First-principles data

## Bi_6 on 2D hexagonal BN (monolayer), unreacted with the surface
GGA-PBEsol results
remark: the same calculation in r2SCAN+rVV10 missed its lab check; the flat form may be barely stable, or a saddle
energy of the heaped or upright form less the flat-lying form: -2.48 eV

## the aqueous cleavage of the Si-N bond of Si(NH2)2F-NHSiH3 (a cluster model of silicon nitride) by H3PO4, 1 further explicit water, etchant at 1 mol/L, associative path
PBE0-D3(BJ)/SMD//B3LYP-D4 results
remark: this method missed its lab check
Gibbs energy change ΔG for forming the prereaction complex from the separated reactants at 25 °C: -5.9 kJ mol⁻¹
free energy of the Si–O bond-forming transition state TS1 relative to the isolated reactants at 25 °C: 3.2 kJ mol⁻¹
ΔG(INT1, adduct) at 25 °C relative to separated reactants: -44.4 kJ mol⁻¹
ΔG(TS2, 2 H transfers) vs. separated reactants at 25 °C: -33.9 kJ mol⁻¹
G_rel of intermediate 2 (adduct, 25 °C, reference: reactants at infinite separation): -74.7 kJ mol⁻¹
ΔG‡ for Si-O bond formation via TS3 measured from the separated reactants at 25 °C: -42.7 kJ mol⁻¹

## two-step (AB) thermal ALD of Rh on single-crystal Rh(111), A = RhF6, B = HCOOH, doses: 10 Pa for 2 s then 100 Pa for 10 s, with 5 s purges
a mean-field microkinetic model on r²SCAN+rVV10//rev-vdW-DF2 (worse than guessing on published processes) results
remark: this model missed its lab check; saturation is unsure, as dense layers rebuild the surface; the slab's lower magnetic state isn't used; the window has gaps
ALD window upper limit (scan range 50–400 °C): 400 °C

## cristobalite-like GeSe2 (space group I-42d, No. 122), substitutional nitrogen impurity at the selenium site
DD-RSH-CAM results
minimum N–Se interatomic distance in charge state +2: 1.80 Å
N displacement from the ideal lattice site, charge state +2: 1.05 Å
minimum N–Ge interatomic distance in charge state +1: 1.86 Å
N displacement from the ideal lattice site, charge state +1: 1.02 Å
minimum N–Ge interatomic distance in charge state 0: 1.85 Å
N displacement from the ideal lattice site, charge state 0: 0.70 Å

## amorphous InGaZnO4 (a-InGaZnO4), O atom (bonded to 2 In, 1 Ga and 1 Zn at 1.84 to 2.41 Å), defect-free, quenched sample 3
r²SCAN with semicore states results
remark: such values missed their lab check; a learned potential made the glass
¹⁷O quadrupolar coupling constant C_Q: -3.39 MHz

## AsH3 on O-precovered Ru(0001) (quarter monolayer, hcp hollows, 2×2 periodicity), coverage 0.99 per nm², intact
rev-vdW-DF2 results
remark: not checked against measurements; at best metastable, as a reacted form is lower in r2SCAN+rVV10
adsorption energy, defined as E(adsorbate/surface) − E(surface) − E(free adsorbate): -1.44 eV

## cubic ZrCu2Cd (space group Fm-3m, No. 225)
PBEsol + Boltzmann transport with electron-phonon scattering results
remark: the same calculation in r2SCAN missed its lab check
electron-phonon resistivity ρ_e-ph at T = 295 K: 16.2 micro-ohm cm
electron mean free path at 295 K, ρλ/ρ_ph: 9.70 nm

## Al(CH3CH(CH2)CH3)Cl* → Al(CH3CH(CH2)CH3)* + Cl* on the Al/Sc-terminated Al3Sc(111) surface
harmonic transition-state theory on rev-vdW-DF2 results
remark: this method missed its lab check on barriers
log10(k_1/s⁻¹), forward step, T = 200 °C: 10.8
log10(k_1/s⁻¹), forward step, T = 300 °C: 11.2
log10(k_1/s⁻¹), forward step, T = 400 °C: 11.4
log10 k_b (s⁻¹ per site, unit coverages) at 300 °C: 11.3

## amorphous In-Ga-Zn oxide (In:Ga:Zn = 5:1:6), 36 Zn atoms, defect-free, quenched sample 3
r²SCAN results
remark: not checked against measurements; a learned potential made the glass
average initial-state Zn 1s binding energy shift of the 29 atoms coordinated by 4 O, relative to the average over all Zn atoms: 0.03 eV
average initial-state Zn 1s binding energy shift of the 7 atoms coordinated by 5 O, relative to the average over all Zn atoms: -0.13 eV

## the aqueous conversion of [Ba(H2PO4)(H2O)8]⁺ (capped square antiprismatic, singlet, ligand bound by 1 phosphoryl O, protonated at phosphoryl O ×2) to [Ba(H2PO4)(H2O)8]⁺ (tricapped trigonal prismatic, singlet, ligand bound by 1 phosphoryl OH, protonated at coordinated phosphoryl O and phosphoryl O), ligand, in any protonation state: phosphate
ωB97M-V/SMD//B3LYP-D4 with 12 explicit outer waters and a learned potential's vibrations results
remark: not checked against measurements; unsure by about 10 kJ/mol
change in standard Gibbs free energy at 25 °C: 14.0 kJ mol⁻¹

## the gas-phase addition VOCl3 + H2 → VH(OH)Cl3
ωB97M-V//ωB97X-D3(BJ) results
remark: not checked against measurements
heat of reaction ΔH at 298 K: 96.5 kJ mol⁻¹
molar Gibbs energy change on reaction at 100 °C and a pressure of 1 bar: 134.8 kJ mol⁻¹
molar Gibbs energy change on reaction at 200 °C and a pressure of 1 bar: 145.3 kJ mol⁻¹
molar Gibbs energy change on reaction at 300 °C and a pressure of 1 bar: 155.9 kJ mol⁻¹
molar Gibbs energy change on reaction at 400 °C and a pressure of 1 bar: 166.4 kJ mol⁻¹

## C (space group Fd-3m), P on C's site, in the growth that favours it most, with chemical potentials relative to the elements of 0 eV for P and 0.12 eV for C
r²SCAN with HSE06 band edges results
remark: not checked against measurements
formation energy at the VBM for charge state +1: 2.42 eV
formation energy ΔE_f with the Fermi level at the center of the bandgap: 5.07 eV

## the gas-phase dissociative electron attachment e⁻ + SeHI → SeI + H⁻
ωB97M-V//ωB97X-D3(BJ) results
remark: not checked against measurements
thermochemical threshold at 0 K: 2.16 eV

## amorphous TiO2 with 4.1 OH per nm², carrying the product of O-H* + MoF6 → O-MoF5* + HF (with that O pulled off the surface in the product's settled form), reaction MoOF5* + H2 → MoHF5(OH)*, 1.46 nm² cell, gas at 10 Pa
transition-state theory on HSE06-D3(BJ)//r²SCAN+rVV10 results
remark: not checked against measurements; one patch of a glass that a learned potential made; the precursor's own reaction is doubtful; the reference surface relaxed to a lower form; with estimated vibrations
log10 of the first-order rate constant for reaction of the adsorbed species, in s⁻¹, at 250 °C: -12.4

## amorphous ternary oxide containing indium and gallium in a mole ratio of 3 to 1, O atom (neighbours In at 2.12 Å (which has 5 O), In at 2.21 Å (5 O), In at 2.34 Å (5 O), In at 2.36 Å (6 O); 3.26 Å from the defect) at an O vacancy (charge +1; the missing O was bonded to 1 In and 2 Ga; nearest metals Ga at 1.7 Å, In at 2.1 Å, Ga at 2.4 Å, Ga at 2.7 Å and Ga at 3.5 Å)
HSE06 on r²SCAN geometries results
remark: not checked against measurements; a learned potential made the glass; this form is never the stable one in HSE06
¹⁷O Fermi contact term: -45.6 MHz
¹⁷O hyperfine principal value (smallest in magnitude): -36.1 MHz
intermediate-magnitude principal component of the oxygen-17 hyperfine interaction: -36.4 MHz
principal value of A(¹⁷O) with the largest magnitude: -64.4 MHz

## organosilicate glass (SiCOH) with one methyl group to three Si (modelled as Si30C10O55H30), reaction Si-O + H2O → Si-OH + H-O of one molecule with one Si-O bond, at one 1.63 Å bond picked for a low product, with the attacked Si bonded to 3 O and 1 C, and the leaving O to 2 Si at an angle of 151° to the bond, at the transition state
r²SCAN+rVV10 results
remark: the glass is a bond-switching model
net Bader charge of the silicon atom under attack: 3.14 e
partial charge (Bader) on the leaving O: -1.55 e
partial charge (Bader) on the molecule's O: -1.41 e
QTAIM charge of the transferred H atom: 0.65 e